First-principles data

According to ΔSCF with r2SCAN (spin-purified singlet), hBN with C on B(0,-1) B(1,1) N(-1,-2) N(0,0) and O on N(-1,0) and Be on B(-1,0) has an E_ZPL of 3.383 eV.